Calculated properties

intermetallic In2CuAg (Pm) was studied in HSE, where its computed energy band gap equals 0.0 eV.
tin silicide (SnSi5) (I-4m2) (at 1.5 GPa) was studied in mBJ, where its computed energy band gap equals 0.9 eV.
ordered Sn0.6Ge0.4S2 (P-3m1) (biaxial ε∥ = -1.6%, (0001) plane) was studied in HSE, where its computed energy band gap equals 1.4 eV.
SnHgAg2S2Se2 (Fmm2) (biaxial ε∥ = +1.2%, (001) plane) was studied in HSE, where its computed energy band gap equals 0.6 eV.
Within HSEsol, intermetallic TiV4W (F-43m) (biaxial ε∥ = -1%, (001) plane) is found to have a computed energy band gap of 0.0 eV.
Within B3LYP, BiSb3O8 (C2) (biaxial ε∥ = +1%, (001) plane) is found to have a computed energy band gap of 4.1 eV.
Within HSE, intermetallic HfTaZn (Fmmm) is found to have a computed energy band gap of 0.0 eV.
Within mBJ, strontium molybdenum fluoride (SrMoF6) (P312) (biaxial ε∥ = +1.6%, (11-20) plane) is found to have a computed energy band gap of 2.2 eV.
Within HSE03, lutetium thallium sulfide (LuTlS2) (R-3m) is found to have a computed energy band gap of 1.6 eV.
Within r²SCAN, CaInFeF6 (P3m1) is found to have a computed energy band gap of 0.5 eV.
Within HISS, ZrVN2 (P-6) is found to have a computed energy band gap of 0.0 eV.
YNaSeTe (I212121) (biaxial ε∥ = +1.6%, (001) plane) was studied in HSEsol, where its computed energy band gap equals 2.8 eV.